First-principles data

Within hybrid DFT (HSE06), trigonal BaMnP2S8 (space group P-3, No. 147) (remark: doubtful: it includes the strain energy of another functional's geometry) is found to have a formation enthalpy of -0.65 eV atom⁻¹.
Within r²SCAN+D4, the (11-20) facet of rhombohedral ordered Ga0.75Al0.25N (space group R3m, No. 160) (t_film = 4.7 Å) is found to have a specific surface energy of 2.45 J m⁻².
Within DFT (PBEsol), tetragonal Ta3VW4 (space group P4/mmm, No. 123) is found to have a formation enthalpy of -0.07 eV atom⁻¹.
Within DFT (PBEsol), Nb_Al (site 2 of 2) in monoclinic CaAl2O4 (space group P2_1/m, No. 11) (site fraction 1/8) is found to have a total magnetic moment per cell of 2 μ_B.
Within DFT (PBEsol), hexagonal Co3NiCu2 (space group P-6m2, No. 187) is found to have a transverse acoustic velocity v_T in polycrystalline form of 2.906 km s⁻¹ and a Debye temperature from elastic wave velocities of 441.0 K.
GaSe2 (space group P-1) was studied in r²SCAN+D3(BJ), where its m_h* (harmonic average over directions) equals 1.694 m0.
Within SCAN, hexagonal LaRh6Ge4 (space group P-6m2, No. 187) is found to have an average DOS within approximately ±0.4 eV of the Fermi level of 0.378 states/eV per atom.
Within SevenNet-l3i5 (machine-learned potential), the (001) facet of monoclinic NaRuBi2O6 (space group P2_1/c, No. 14) (t_film = 16.0 Å) (remark: not the ground state) is found to have a specific surface energy of 0.56 J m⁻².
Within hybrid DFT (HSE06), the (11-20) facet of trigonal AgAlSe2 (space group P3m1, No. 156) (t_film = 7.4 Å) is found to have a specific surface energy of -0.09 J m⁻².
Within DFT (r2SCAN), monoclinic CoIrGeSi3 (space group Cm, No. 8) is found to have an average DOS within approximately ±0.4 eV of the Fermi level of 0.322 states/eV per atom.
Within hybrid DFT (HSE06), the (100) facet of monoclinic PtPd3Ag2 (space group P2_1/m, No. 11) (t_film = 7.9 Å) is found to have a calculated band gap of 0.00 eV.
Neutral V_Ni (4-fold site) in tetragonal La2Ni3IrGe4 (space group P4mm, No. 99) (30-atom supercell) was studied in v2-sregTM, where its average DOS within approximately ±0.4 eV of the Fermi level equals 0.638 states/eV per atom.